When NiScAlO4 [Imma] is calculated with r2SCAN+U, the mean combined spin moment of each Ni atom and the polarization it induces is 2 μB.
When C14H22Cd2N6O12 [P-1] is calculated with r2SCAN+rVV10, the N 2p PDOS per atom integrated over occupied states is 2.9, the occupied N 2p band center relative to the valence band maximum is -5.50 eV, the H 1s PDOS per atom integrated over occupied states is 0.6 and the occupied H 1s band center relative to the valence band maximum is -5.61 eV.
We ran r2SCAN+rVV10 on As2Sr2Zn [P-6m2] and found that its average volume per atom is 27.2 Å3/atom.
We ran DFT (r2SCAN) on Ca2Cu2Sn3 [Cmcm] and found that its Vzz at the Cu nucleus is -1.52 ×10²¹ V/m², its asymmetry parameter η of the Cu EFG tensor is 0.46, its modulus of the copper nuclear quadrupole coupling e²Qq/h is 8.08 MHz and its highest Cu NQR frequency is 4.18 MHz.